When ZnCoF5 in P-1 is calculated with r2SCAN+U, the magnetic moment is 0.0 μB/atom.
When Ta2VPt in P42/mmc is calculated with r2SCAN, the resistivity × MFP, worst axis is 23.7 ×10⁻¹⁶ Ω m².